First-principles data

When delta-aluminum oxide hydroxide [Pmn2_1] is calculated with G₀W₀@r2SCAN, the least direct gap by G0W0 from r2SCAN is 9.47 eV and the excess of the least direct gap over the band gap by G0W0 from r2SCAN is 0.00 eV.
We ran r2SCAN+rVV10 on BaAl2Te4 [P4/nbm] and found that its formation energy is -1.06 eV/atom.
We ran r2SCAN meta-GGA on Pd4As3Se5 [R3] and found that its formation energy is -0.35 eV/atom.
When Th3RhIr2Sn3 [P-6m2] is calculated with r2SCAN meta-GGA, the volume is 23.4 Å³/atom.
When BaGdPt2 [Pmmn] is calculated with r2SCAN meta-GGA (remark: the magnetic order is undecided), the net magnetic moment is 1.81 μB/atom.
We ran RPBE on the (001) surface of ZrNi2Si2 [I4/mmm] and found that its adsorption energy of H by RPBE is -0.47 eV.
When Ga3InAs4 at +1.1% strain is calculated with HSE with spin-orbit coupling, exact exchange interpolated by composition, the height of the lowest X or L valley is 0.580 eV.
We ran VASP (PBEsol) on Cu2O, doped with 10^15 cm⁻³ Mg, grown at 1100 °C with anion share 0 and found that its acceptor level is 0.145 eV.
We ran VASP (PBEsol) on CuGaSe2 doped with lithium (10^16 atoms/cm³) and silver (10^20.7 atoms/cm³), grown in 10^−2 bar of hydrogen at 600 °C (anion share 1, copper share 0.8) and subsequently heat-treated at 400 °C and found that its log10 of the holes per cm³ is 20.93, its acceptor level is 0.0408 eV and its log10 of the compensating charge per cm³ is 19.26.
When B incorporated in Si(001) at ε = −4% under As exposure with Δμ(As) = −0.31 eV is calculated with VASP (PBE), the clearing potential is -0.860 eV, the distance to a phase boundary is 0.55 eV and the segregation energy is 0.728 eV.
When YScS3 [Pnma] is calculated with HSE06 hybrid DFT, the calculated band gap is 2.73 eV.
When GaP grown in a hydrogen ambient (10^−2 bar, 900 °C, anion share 0.6) with Zn at a doping level of 10^17.2 cm⁻³ and given a post-growth anneal at 500 °C is calculated with our DFT code (r2SCAN), the log10 of the holes per cm³ is 17.16, the acceptor level is 0.0431 eV and the supersaturation is -1.35 eV.
We ran r2SCAN meta-GGA on AcCuSe2 [Cmc2_1] and found that its density is 7.39 g/cm³, its energy above competing phases is 23 meV/atom and its cohesive energy is 4.66 eV/atom.
We ran r2SCAN meta-GGA on the Ca2Ir2Si(11-1) surface [C2/c] and found that its surface energy is 1.08 J/m2.
We ran SRH generation in a device model with HSE06 levels and capture coefficients on Sr in 400 nm of Ga19In17N36, doped to 1e17 cm⁻³ and found that its log10 of the dark current is -14.3 A/cm².
When K2CdBr2F2 [I4/mmm] is calculated with rev-vdW-DF2, the volume is 23.8 Å³/atom.